harmonic transition-state theory on r2SCAN+rVV10//rev-vdW-DF2 predicts that the reaction HCOOH* + O* → HCOO* + OH* on Mo(110) precovered with 6.2 O per nm² (1.12 nm² cell) (remark: the same calculation in rev-vdW-DF2 missed its lab check on clean surfaces' barriers; the layer rearranges into a higher form than its reference, and a lower one may exist) has a log10(kf/s⁻¹) at 200 °C, per site at unit coverages of 11.4, a log10(kf/s⁻¹) at 300 °C, per site at unit coverages of 11.7 and a log10(kf/s⁻¹) at 400 °C, per site at unit coverages of 11.8.
harmonic transition-state theory on r2SCAN+rVV10//rev-vdW-DF2 gives the reaction Si2H6* → 2 SiH3* on Ni/Si-terminated NiSi(111) precovered with 1.9 Me-amd per nm² (1.54 nm² cell, Me-amd: N,N'-dimethylacetamidinate) (remark: the same calculation in rev-vdW-DF2 missed its lab check on clean surfaces' barriers; an adsorbed state may be short-lived; the search may have missed a lower arrangement of the layer; the barrier may be far too high, as the top wasn't joined to the reactant; getting through the layer probably has a higher barrier; no saddle, as the path falls straight to the products) a lg(k_fwd/s⁻¹) at 200 °C of 7.7, a lg(k_fwd/s⁻¹) at 300 °C of 8.1 and a lg(k_fwd/s⁻¹) at 400 °C of 8.4.
harmonic transition-state theory on rev-vdW-DF2 predicts that the AlClI2* → AlClI* + I* step on the (101) face of Al/Cu-terminated θ-CuAl2 (remark: this method missed its lab check on barriers) has a lg(k_fwd/s⁻¹) at 200 °C of 12.3, a lg(k_fwd/s⁻¹) at 300 °C of 12.3, a lg(k_fwd/s⁻¹) at 400 °C of 12.3, a 300 °C reverse rate constant per site at unit coverages, log10(k/s⁻¹) of 11.4 and a reactive sticking coefficient at 300 °C (log10) of 0.0.
harmonic transition-state theory on optB88-vdW//rev-vdW-DF2 predicts that the Si3H8* → SiH3SiHSiH3* + H* step on Co/Si-terminated CoSi(100) carrying 1.3 preadsorbed N,N'-diisopropylacetamidinate (iPr-amd) ligands per nm² (1.56 nm² cell, iPr-amd: N,N'-diisopropylacetamidinate) (remark: the same calculation in rev-vdW-DF2 missed its lab check on clean surfaces' barriers; an adsorbate has partly split; an adsorbed state may be short-lived; it may split as it lands) has a lg(k_fwd/s⁻¹) at 200 °C of 10.9, a lg(k_fwd/s⁻¹) at 300 °C of 11.3 and a lg(k_fwd/s⁻¹) at 400 °C of 11.6.